Compound; Case; Theory; Remark; Reaction threshold energy from thermochemistry at 0 K [eV]
gas-phase dissociative electron attachment e⁻ + V(OMe)2 → V(OMe) + OCH3⁻; -; B2GP-PLYP-D3(BJ)//ωB97X-D3(BJ); not checked against measurements; 3.45
the gas-phase dissociative electron attachment e⁻ + GaMe2(CH2tBu) → GaMe2⁻ + CH2tBu; -; B2GP-PLYP-D3(BJ)//ωB97X-D3(BJ); not checked against measurements; 2.17
the gas-phase dissociative electron attachment e⁻ + GeHF2 → GeHF⁻ + F; -; CCSD(T)//ωB97X-D3(BJ); not checked against measurements; 2.91
electron-induced dipolar dissociation of gaseous Si(CF3)Cl2 into Cl⁻ and Si(CF3)Cl⁺; -; B2GP-PLYP-D3(BJ)//ωB97X-D3(BJ); not checked against measurements; 9.19
gas-phase EI fragmentation AlH3(NH3) + e⁻ → [AlH2(NH3)]⁺ + H + 2e⁻; -; r2SCAN-D4//ωB97X-D3(BJ); not checked against measurements; 9.25
electron-impact ion-pair formation from gas-phase CF3OCF3 producing CF3O⁻ and CF3⁺; parent molecule: bis(trifluoromethyl) ether; B2GP-PLYP-D3(BJ)//ωB97X-D3(BJ); not checked against measurements; 9.00
the gas-phase dissociative ionization e⁻ + Fe(CO)4 → Fe(CO)3 + CO⁺ + 2 e⁻; -; ωB97M-V//ωB97X-D3(BJ); "not checked against measurements; a ground state's spin is unsure"; 15.48
process e⁻ + SnCl(OH)3 → SnCl(OH)2⁻ + OH (DEA, gas phase); -; PBE0-D3(BJ)//ωB97X-D3(BJ); not checked against measurements; 0.21